Calculated properties

Zr2PtZn (P4mm); LAK; theoretical bandgap energy 0.00 eV
intermetallic Cd$_{2}$Bi (P$\bar{6}$m2); PBE; ρ$_{calc}$ 8.707 g/cm3; average nearest-neighbor distance 3.146 Å; lattice parameter a 5.510 Å; c-axis lattice parameter 3.146 Å; minimum nearest-neighbour distance for Bi 3.146 Å